* FeGeRuZr (space group No. 216): r2SCAN+rVV10 (remark: doubtful) average electron effective mass 0.78 m0
* As3La4PZn4 (space group No. 44): DFT-PBEsol density of states within about 0.4 eV of the Fermi energy 0.377 states/eV per atom, polycrystalline shear modulus in the Voigt-Reuss-Hill approximation 49.57 GPa, E_VRH 123.8 GPa, maximum zone-centre phonon frequency ω_max of the modelled cell 308.6 cm^-1, energy of mixing ΔE_mix (reference states: LaZnAs and LaZnP, both in space group P63/mmc) 3.598 meV per atom, ν_VRH 0.248
* MoSi2V2 (space group No. 127): DFT-PBEsol elastic stiffness c44 137.5 GPa, ν_VRH 0.266, polycrystalline longitudinal sound velocity 7.633 km/s, aggregate shear-wave velocity VS 4.307 km/s, Debye temperature (elastic) 603.1 K
* AlHO3Sr2 (space group No. 107), (110) plane strained biaxially by -3%: DFT-PBEsol mean in-plane normal stress in the tension-positive convention -8.618 GPa
* Cr4N (space group No. 65), under 2.5 GPa: DFT-r2SCAN lattice constant a 5.511 angstrom, unit-cell parameter b 6.822 angstrom, lattice parameter c 2.719 angstrom, theoretical density 7.212 g/cm3, ⟨dNN⟩ 1.918 angstrom, shortest N–neighbor distance in the first coordination shell 1.912 angstrom
* S2SeSn2TeZn2 (space group No. 6): r2SCAN+rVV10 harmonic average of the effective mass of holes over crystal directions 0.261 m0
* K3LaS6Tb2 (space group No. 12): SCAN+rVV10 maximum site-projected spin moment 5.855 Bohr magnetons
* GaInS2 (space group No. 156): rVV10 bulk modulus B0 33 GPa
* Mg4LaY (space group F-43m): DFT-r2SCAN formation energy per atom -0.13 eV atom⁻¹
* Ga2In3Sb5 (space group No. 119): DFT-PBEsol (remark: without LO-TO splitting) highest phonon wavenumber at q = 0 (without LO–TO splitting) 207 cm^-1
* TaMo2 (space group Cmmm): DFT (LDA) density of states within about 0.2 eV of the Fermi energy 0.507 states/eV per atom
* MoV (space group No. 129), 4/4 SL: DFT-PBEsol density of states within about 0.4 eV of the Fermi energy 0.913 states/eV per atom
* Al6AsP5 (space group No. 21), under 1 GPa: PET-OMAD-S (machine-learned potential) average volume per atom 20.6 Å3/atom
* 2H-silver aluminium oxide, [11-20], [0001] shear strain component = +2.25%: DSH calculated lowest direct band-gap energy E_dir 4.606 eV
* Ag2GeSSe2 (space group Cmc21): DFT-PBEsol Debye temperature (elastic) 190.5 K
* LaLuSi2O7 (space group C2): MACE-MPA-0 (machine-learned potential) formation energy per atom -3.41 eV atom⁻¹
* C2TiV2 (space group No. 166): PET-OMAD-S (machine-learned potential) average volume per atom 10.3 Å3/atom
* CdSnPAs (space group I212121): DFT-r2SCAN average volume per atom 26.9 Å3/atom
* AuMoZr2 (space group No. 225): PBEsol+SOC average volume per atom 18.5 Å3/atom
* Au2InSb (space group No. 166), +2.4% [1-100] uniaxial strain, lateral dimensions fixed: DFT-PBEsol density of states within about 0.2 eV of the Fermi energy 0.444 states/eV per atom, mean Fermi speed 10.84 10⁵ m/s, strain energy Es 4.956 meV per atom, stress along the uniaxial loading direction (positive for tension) 2.857 GPa
* Hf5Pd4V (space group No. 65): DFT-PBEsol formation energy per atom -0.43 eV atom⁻¹
* Mo2RhNi (space group P4/mmm): DFT-PBEsol average volume per atom 13.5 Å3/atom
* Na2OsZnC6N6 (space group Fm-3m): DFT-HSE06 strong-absorption edge at α = 10 × 10⁴ cm⁻¹ 5.823 eV, optical reflectance for 589 nm light 6.724 %, real part of the complex refractive index at 589 nm 1.700, absorption index k at 589 nm 0.000, real part of the complex refractive index at 193 nm 1.866, absorption index k at 193 nm 1.282
* Ni5Pb (space group Cmmm), on the lattice of Ni5Ge: PBEsol+DMFT largest long-lived d-shell local moment in the paramagnetic state 0.155 Bohr magnetons, largest instantaneous d-shell magnetic moment 0.993 Bohr magnetons, quasiparticle mass enhancement 1/Z 1.657
* SrSn2 (space group I41/amd): SevenNet-0 (machine-learned potential) formation energy per atom -0.48 eV atom⁻¹
* Be4CdZn3Te8 (space group P3m1): DFT-PBEsol average electron effective mass 0.34 m0
* Ge2Te2TiZr (space group No. 99): rMS-RPBEl average volume per atom 20.4 Å3/atom
* C4Hf3Nb (space group No. 221): DFT (LDA) average volume per atom 11.7 Å3/atom
* AlGa4N4P (space group No. 160): DFT-r2SCAN softest optical mode frequency at q = 0 (negative if unstable) 71.52 cm^-1
* Ag3InGa2S6 (space group C2/m): DFT-r2SCAN theoretical density 4.942 g/cm3, ⟨dNN⟩ 2.390 angstrom, lattice constant a 6.367 angstrom, unit-cell parameter b 11.03 angstrom, lattice parameter c 7.673 angstrom, interaxial angle β in the conventional cell 106.1 °
* Al3PBiSb (space group P3m1): DFT-PBEsol polycrystalline shear modulus in the Voigt-Reuss-Hill approximation 27.68 GPa, E_VRH 71.06 GPa, elastic stiffness c11 94.18 GPa, elastic stiffness c12 37.97 GPa, elastic stiffness c13 29.52 GPa, elastic stiffness c33 111.1 GPa
* AlCuZn2 (space group No. 25): DFT-HSE06 density of states within about 0.2 eV of the Fermi energy 0.203 states/eV per atom, mean Fermi speed 9.960 10⁵ m/s